First-principles data

Compound  Symmetry  Case  Functional  Result
tetragonal La<sub>3</sub>Ni<sub>2</sub>S<sub>6</sub>  I4/mmm  +1.2% biaxial strain in the (001) plane  r²SCAN  near-Fermi-level density of states (DOS, window half-width ≈ 0.4 eV) 0.465 states/eV per atom; energy difference ΔE with respect to the unstrained lattice 3.577 meV atom⁻¹; average in-plane stress (σ<sub>xx</sub> + σ<sub>yy</sub>)/2 (tensile > 0) 2.120 GPa
monoclinic Ag<sub>3</sub>Rh<sub>3</sub>Co<sub>6</sub>Al<sub>4</sub>  Cm  -  GGA-PBEsol  near-Fermi-level density of states (DOS, window half-width ≈ 0.4 eV) 0.849 states/eV per atom; near-E<sub>F</sub> spin polarization -59.04 %; largest atomic spin magnetic moment 1.823 μB
orthorhombic Fe<sub>3</sub>Ir<sub>3</sub>Co<sub>8</sub>  Cmmm  +3% uniaxial strain along [010]  r²SCAN  near-Fermi-level density of states (DOS, window half-width ≈ 0.4 eV) 0.716 states/eV per atom; near-E<sub>F</sub> spin polarization -46.23 %; largest atomic spin magnetic moment 3.141 μB; energy difference ΔE with respect to the unstrained lattice 5.163 meV atom⁻¹; uniaxial stress (+ tensile, − compressive) 4.697 GPa
monoclinic Au<sub>8</sub>Ag<sub>3</sub>  C2/m  -3% biaxial strain in the (001) plane  DFT-LDA  near-Fermi-level density of states (DOS, window half-width ≈ 0.4 eV) 0.270 states/eV per atom